Simulation summary

formula & system & functional & remark & electric quadrupole coupling constant C_Q of the O-17 nucleus [MHz] & η (EFG) \\
\hline
amorphous mixed oxide of indium, gallium and zinc in the atomic proportions 2:1:3 & O atom (bonded to 3 In and 1 Zn; 3.05 Å from the defect) at interstitial H (charge -1; as a hydroxyl; nearest metals Zn at 2.3 Å, Zn at 2.4 Å, Zn at 2.5 Å, In at 2.5 Å and Zn at 2.7 Å) & DFT (r2SCAN) & such values missed their lab check; a learned potential made the glass; it may ionize in a larger cell; metals trap two of the electrons, and in HSE06 such forms are almost never as stable as charge +1; includes a lasting rearrangement of the glass & 2.00 & 0.54 \\